DFT results

[DFT (r2SCAN)] WCoGe [P31m, trigonal], arsenic replacing germanium (9-fold site), 1-in-9 replacement: density of states N(E) averaged over approximately E_F ± 0.4 eV = 0.652 states/eV per atom, spin polarisation in the vicinity of the Fermi level = -27.07 %, cell spin magnetic moment = 13.02 μB, largest atomic spin magnetic moment = 1.141 μB
[DFT (PBEsol)] Ir3Co11 [P-6m2], Au substituting for Co (site 5 of 6), 2.27% Au: density of states N(E) averaged over approximately E_F ± 0.4 eV = 1.113 states/eV per atom, spin polarisation in the vicinity of the Fermi level = -24.82 %, largest atomic spin magnetic moment = 1.712 μB
[HISS] HfZr5C5 [P-1]: density of states N(E) averaged over approximately E_F ± 0.4 eV = 0.235 states/eV per atom
[hybrid DFT (HSE06)] AuCuSn2 [P1, triclinic]: density of states N(E) averaged over approximately E_F ± 0.4 eV = 0.323 states/eV per atom
[DFT (LDA)] SrAu2Ga2 [Cmme, orthorhombic], germanium replacing gallium (5-fold site), 1-in-12 replacement: density of states N(E) averaged over approximately E_F ± 0.4 eV = 0.420 states/eV per atom
[r²SCAN-L] Sc8P3Te3S [R-3m, rhombohedral], neutral phosphorus self-interstitial, periodic cell with 30 atoms: density of states N(E) averaged over approximately E_F ± 0.4 eV = 0.493 states/eV per atom
[hybrid DFT (HSE06)] Mg2Pd3Cu3 [Pmmm, orthorhombic], neutral magnesium on the copper site (next to 4 Cu, 4 Mg and 4 Pd), periodic cell with 32 atoms: density of states N(E) averaged over approximately E_F ± 0.4 eV = 0.180 states/eV per atom
[DFT (r2SCAN)] orthorhombic CaVO3 [Pnma], Na substituting for V, 1 in 8: density of states N(E) averaged over approximately E_F ± 0.4 eV = 0.287 states/eV per atom
[hybrid DFT (HSE06)] Mg4Pd3In [P4/mmm]: density of states N(E) averaged over approximately E_F ± 0.4 eV = 0.296 states/eV per atom
[DFT (PBEsol)] A15 Mo3Sn: density of states N(E) averaged over approximately E_F ± 0.4 eV = 0.578 states/eV per atom
[DFT (LDA)] Si7C [Cm, monoclinic], gallium replacing carbon (site 2 of 2), 1-in-4 replacement: density of states N(E) averaged over approximately E_F ± 0.4 eV = 0.145 states/eV per atom
[HSEsol] V5MnSi2 [P-4m2, tetragonal] (remark: doubtful: the average over energy may be far from the value at the Fermi level itself, and can even change the other way): density of states N(E) averaged over approximately E_F ± 0.4 eV = 0.446 states/eV per atom